DFT results

According to r²SCAN+U+rVV10, MnPaI<sub>6</sub> (space group C2/m) has a formation energy of -1.0 eV per atom.
At the r²SCAN level, Y4SnGeC (space group Cmcm) shows a number of electrons in occupied 4d states per Y atom of 1.9, a number of electrons in occupied 5s states per Sn atom of 1.4, a Sn 5s-band center vs. E<sub>F</sub> (occupied states) of -7.47 eV, a number of electrons in occupied 5p states per Sn atom of 3.3, a Sn 5p-band center vs. E<sub>F</sub> (occupied states) of -2.00 eV and a number of electrons in occupied 4s states per Ge atom of 1.4.
At the r²SCAN level, Cs3KMg2F9 (space group P-3m1) shows a formation energy of -3.1 eV per atom.
According to r²SCAN+rVV10, BaYBSe4 (space group P21/m) has a m<sub>e</sub>*[010] of 0.54 m₀, an electron effective mass at 9° from [10−1] of 0.63 m₀ and an effective mass of electrons at an angle of 21° to the normal of the (100) plane of 1.7 m₀.
At the r²SCAN level, Y2Rh5Ge2Bi (space group P4/mbm) shows an average atomic basin volume of yttrium from Bader analysis of 14.5 Å^3, an average atomic basin volume of rhodium from Bader analysis of 19.6 Å^3, an average atomic basin volume of germanium from Bader analysis of 13.7 Å^3 and an average atomic basin volume of bismuth from Bader analysis of 22.6 Å^3.
At the r²SCAN level, Na<sub>2</sub>PmYF<sub>8</sub> (space group I-4m2) (remark: 4f levels left out) shows a hull distance of 28 meV per atom and a crystallographic density D<sub>x</sub> of 4.42 g cm⁻³.
At the r²SCAN+rVV10 shifted to the HSE06 gap level, BaAuScSe<sub>3</sub> (space group P2<sub>1</sub>/m) shows a long-wavelength refractive index of 2.86, an optical dielectric constant of 8.17, an index of refraction n for 589 nm light of 3.18, a long-wavelength birefringence of 0.121, a birefringence value (Δn) at λ = 589 nm of 0.162 and a direct absorption onset at α = 1 μm⁻¹ of 0.93 eV.
According to r²SCAN+U, MnCrTiO<sub>6</sub> (space group P4<sub>2</sub>nm) has an average atomic basin volume of manganese from Bader analysis of 6.7 Å^3, an average atomic basin volume of chromium from Bader analysis of 6.8 Å^3, an average atomic basin volume of titanium from Bader analysis of 6.7 Å^3 and an average atomic basin volume of oxygen from Bader analysis of 11.3 Å^3.
According to r²SCAN, PbHg<sub>2</sub>O<sub>2</sub>(SO<sub>4</sub>) (space group P-1) has an average atomic basin volume of lead from Bader analysis of 20.9 Å^3, an average atomic basin volume of mercury from Bader analysis of 22.9 Å^3, an average atomic basin volume of sulfur from Bader analysis of 3.5 Å^3 and an average atomic basin volume of oxygen from Bader analysis of 14.7 Å^3.
At the r²SCAN level, V2CoRh (space group P4/mmm) shows a plasma frequency of 5.15 eV, a root mean square (RMS) electron velocity on the Fermi surface of 3.52 ×10⁵ m/s, an interconnect figure of merit ρλ of 7.19 ×10⁻¹⁶ Ω m², a minimum plasma frequency of 3.86 eV, a largest principal plasma frequency of 5.69 eV and a ρλ product along the best axis of 5.94 ×10⁻¹⁶ Ω m².
At the r²SCAN+rVV10 level, C<sub>6</sub>H<sub>16</sub>I<sub>4</sub>N<sub>2</sub>Pb (space group P2<sub>1</sub>/c) shows a m<sub>e</sub>*[010] of 0.28 m₀ and an effective electron mass in the c direction of 0.33 m₀.
At the r²SCAN level, RaNiH<sub>4</sub> (space group Cmcm) shows a formation energy of -0.3 eV per atom.
According to HSE06, Rb2LiRuCl6 (space group P-3m1) has a maximum magnitude of the atomic-sphere moment μ(Ru) of 0.77 Bohr magnetons.
According to r²SCAN, Hf<sub>4</sub>Ag<sub>3</sub>Au (space group P4mm) has an interband ε<sub>2</sub> at 0.5 eV of 9.3, an interband ε<sub>2</sub> at 0.75 eV of 6.4, an interband ε<sub>2</sub> at 1 eV of 12, an interband ε<sub>2</sub> at 1.25 eV of 18, an interband ε<sub>2</sub> at 1.5 eV of 25 and an interband ε<sub>2</sub> at 2 eV of 21.
At the r²SCAN level, FeRh<sub>4</sub>Zn<sub>2</sub>Ga (space group P4/mmm) shows a shortest Rh–Ga distance of 2.58 angstrom, a shortest Rh–Zn distance of 2.58 angstrom and a shortest Fe–Rh distance of 2.59 angstrom.
According to r²SCAN, Ba<sub>2</sub>Ti<sub>3</sub>Ir<sub>4</sub>O<sub>18</sub> (space group P2<sub>1</sub>/c) has a number of electrons in occupied 2p states per O atom of 4.9 and an oxygen 2p band centre (filled states only, valence band top at zero) of -3.86 eV.